Computed values

## aqueous [Sn(H2O)5]²⁺, roughly square pyramidal, singlet
B3LYP-D4/C-PCM with 12 explicit outer waters results
mean Sn–O(H2O) bond length: 2.475 Å
number of solute–H···OH₂ hydrogen bonds to the outer waters: 8
number of hydrogen bonds donated to the solute by outer-shell water molecules: 2